With DFT (r2SCAN), we obtain for NiRh2Sn6 (P21/c) a calculated electronic band gap of 0.00 eV. With hybrid DFT (HSE06), we obtain for C4H8CdCl2N8 (P2_1/c, monoclinic) a calculated electronic band gap of 5.26 eV. With hybrid DFT (HSE06), we obtain for MgMn10N8 (C2/m, monoclinic) a calculated electronic band gap of 0.00 eV. Calculations on Lu4Ni13C4 (Cmmm, orthorhombic) with DFT (r2SCAN) yield a calculated electronic band gap of 0.00 eV. With hybrid DFT (HSE06), we obtain for C6H10CoO6 (C2/c, monoclinic) a calculated electronic band gap of 3.64 eV. Calculations on Ca2IrZn3Ga4 (P-4m2, tetragonal) with DFT (r2SCAN) yield a calculated electronic band gap of 0.00 eV. With hybrid DFT (HSE06), we obtain for Ba3Sn2S7 (P2_1/c, monoclinic) a calculated electronic band gap of 3.33 eV. Calculations on Sr6CaZr(BO3)6 (R-3, rhombohedral) with GW (G0W0 from r²SCAN) yield a calculated electronic band gap of 7.40 eV. Calculations on K3Mg2CdCl9 (P-3m1, trigonal) with r²SCAN+rVV10 yield a calculated electronic band gap of 4.15 eV. Calculations on BiMoO4F (P2_1/c, monoclinic) with hybrid DFT (HSE06) yield a calculated electronic band gap of 4.12 eV. With hybrid DFT (HSE06), we obtain for BaCeAgSe2S (Cmcm, orthorhombic) a calculated electronic band gap of 2.33 eV. With r²SCAN+rVV10, we obtain for Rb3La3USe8 (R-3m) a calculated electronic band gap of 0.94 eV.